Within PBEsol+D3(BJ), AsIn4PSb2 (space group Pm, no. 6) (remark: doubtful: it includes the strain energy of another functional's geometry) is found to have a ΔHf of 0.0 eV/atom.
ordered Hf0.5Zr0.5O2 (space group P2_1/c, no. 14) was studied in LDA (remark: doubtful: it includes the strain energy of another functional's geometry), where its ΔHf equals -3.8 eV/atom.